Simulation summary

Calculations on Sn2P2S6 (Cmc2_1) with HSEsol, of the electrons alone, at long wavelengths yield a Δn of 0.926 and a real part of the refractive index of 2.591. In the lab, Sn2P2S6 (Pc) shows a refractive index of 2.8 (single crystal, at 1313 nm).
Calculations on Cu3Fe4AuO8 (R-3m) with r2SCAN+U yield a net magnetization of 0.00 μB per atom.
Calculations on Cs7Li4TlTa4O16 (Pm) with r2SCANh yield a formation enthalpy of -2.45 eV atom⁻¹.
Calculations on the (11-2) surface of Rb6PdGe4Cl24 (Cm) with r2SCAN+rVV10 yield a surface energy γ of 0.15 J/m².